Computed values

r2SCAN+rVV10 run on S3 Se1 Ti1 V1 (space group #8) finished: ⟨dNN⟩ (V site, 6-fold coordination) = 2.403 Å
r2SCAN run on N3 Nb2 V1 (space group #8) finished: ⟨dNN⟩ (V site, 6-fold coordination) = 2.159 Å
r2SCAN run on Mg2 N4 Ta1 V1 (space group #10) finished: ⟨dNN⟩ (V site, 6-fold coordination) = 2.119 Å